DFT results

crystal  symmetry  case  method  mean initial-state Hf 4f7/2 core-level binding energy [eV]  largest initial-state Hf 4f7/2 core-level shift between any two sites [eV]
Hf2Te3  #148  element: Hf  r2SCAN, initial state alone  15.55  0.39